| Formula | Symmetry | experiment | Functional | Result |
|---|---|---|---|---|
| CeMg2Si2-type BaPd2As2 | - | - | PBE | calculated density 7.39 g/cc; energy relative to the most stable decomposition products 16 meV/atom; atomisation energy per atom 3.82 eV per atom; DOS at EF 0.35 per eV per atom |
| MnFeO(PO4) | C2/c, #15 | - | r2SCAN+U | calculated density 4.01 g/cc |
| NaGd3As2S2 | R-3m | - | r2SCAN+rVV10 | calculated density 6.11 g/cc; energy relative to the most stable decomposition products 11 meV/atom; atomisation energy per atom 5.21 eV per atom |
| MnI2 | Pnnm, #58 | MnI2 (P-3m1): density = 5.01 g/cm³ | r2SCAN+U+rVV10 | calculated density 5.09 g/cc |
| LiTi4O5 | I4/m, #87 | - | r²SCAN | calculated density 5.05 g/cc; energy relative to the most stable decomposition products 102 meV/atom; atomisation energy per atom 6.18 eV per atom; DOS at EF 0.41 per eV per atom |
| monoclinic perovskite BiMnO3 | C2/c, #15 | BiMnO3 (perovskite): density = 8.43 g/cm³ (from unit-cell volume) | PBE | calculated density 8.29 g/cc; atomisation energy per atom 4.56 eV per atom; DOS at EF 0.13 per eV per atom |
| Sc3Ti2Pt3 | P63/mcm, #193 | - | r²SCAN | calculated density 9.27 g/cc; energy relative to the most stable decomposition products 21 meV/atom; atomisation energy per atom 5.85 eV per atom; DOS at EF 0.90 per eV per atom |
| MgCN3H3 | P63/m, #176 | - | r²SCAN | calculated density 2.15 g/cc; energy relative to the most stable decomposition products 22 meV/atom; atomisation energy per atom 4.36 eV per atom |
| PdBi | Pm-3m, #221 | PdBi (sobolevskite, P63/mmc): density = 11.88 g/cm³ (X-ray density) | r²SCAN | calculated density 12.38 g/cc; energy relative to the most stable decomposition products 130 meV/atom; atomisation energy per atom 3.36 eV per atom; DOS at EF 0.40 per eV per atom |
| betaII-Li2FeSiO4 | - | - | r²SCAN | calculated density 3.29 g/cc; energy relative to the most stable decomposition products 35 meV/atom; atomisation energy per atom 5.36 eV per atom |
| Cs2PbAuF6 | Fm-3m, #225 | - | r²SCAN | calculated density 6.49 g/cc; energy relative to the most stable decomposition products 157 meV/atom; atomisation energy per atom 3.52 eV per atom; DOS at EF 0.16 per eV per atom |
| Li11Bi2I5 | R3m, #160 | - | r2SCAN+rVV10 | calculated density 3.83 g/cc; energy relative to the most stable decomposition products 30 meV/atom; atomisation energy per atom 2.68 eV per atom |
| La2Ti3O9 | P4/mmm | - | r²SCAN | calculated density 5.32 g/cc; energy relative to the most stable decomposition products 25 meV/atom; atomisation energy per atom 6.94 eV per atom |
| RbBaNiO3 | C2/m | - | r2SCAN+U | calculated density 5.00 g/cc; energy relative to the most stable decomposition products 33 meV/atom |
| Li2Co2(SO4)3 | I222, #23 | - | r2SCAN+U | calculated density 2.84 g/cc; energy relative to the most stable decomposition products 51 meV/atom |
| UNb2O7 | Cmcm, #63 | - | r²SCAN | calculated density 6.85 g/cc; energy relative to the most stable decomposition products -8 meV/atom; atomisation energy per atom 6.95 eV per atom; DOS at EF 0.08 per eV per atom |
| KBiHf2O6 | P21/m | - | PBE | calculated density 8.31 g/cc; energy relative to the most stable decomposition products 32 meV/atom; atomisation energy per atom 6.10 eV per atom |
| BaTiWO6 | P6322, #182 | - | r²SCAN | calculated density 5.80 g/cc; energy relative to the most stable decomposition products 33 meV/atom; atomisation energy per atom 6.52 eV per atom |
| RbMnF4 | P21/c, #14 | - | r2SCAN+U | calculated density 3.87 g/cc; energy relative to the most stable decomposition products 10 meV/atom |
| alpha-AgF2 | Pbca, #61 | density = 5.942 g/cm³ (293 K) | r²SCAN | calculated density 5.79 g/cc; energy relative to the most stable decomposition products -66 meV/atom; atomisation energy per atom 2.87 eV per atom |
| SrVO3 | I4/mcm, #140 | - | r2SCAN+U | calculated density 5.39 g/cc; energy relative to the most stable decomposition products -3 meV/atom |
| Ca2NH | Fd-3m, #227 | - | r²SCAN | calculated density 2.48 g/cc; energy relative to the most stable decomposition products -44 meV/atom; atomisation energy per atom 3.77 eV per atom |
| MgVO2 | R-3m, #166 | - | r2SCAN+U | calculated density 4.61 g/cc |
| Ac6CoInGa | Immm, #71 | - | r²SCAN | calculated density 8.19 g/cc; energy relative to the most stable decomposition products 35 meV/atom; atomisation energy per atom 3.71 eV per atom; DOS at EF 0.81 per eV per atom |